| formula | case | functional | remark | initial-state ΔBE(O 1s) vs. the O mean in the defect-free film [eV] | initial-state O 1s core-level shift (CLS) from the same atom's binding energy in the pristine structure [eV] |
|---|---|---|---|---|---|
| InGaZnO$_4$ with an amorphous structure | O atom (bonded to 1 Ga and 2 Zn; 3.41 Å from the defect) at interstitial H (charge +1; as a hydroxyl; nearest metals Zn at 2.3 Å, Ga at 2.5 Å, Zn at 2.6 Å, Ga at 2.7 Å and Zn at 3.4 Å) | r2SCAN meta-GGA | not checked against measurements; a learned potential made the glass; without the cell's charged background, about 0.2 eV higher per unit of positive charge; with the core hole its sign may differ | -0.28 | 0.06 |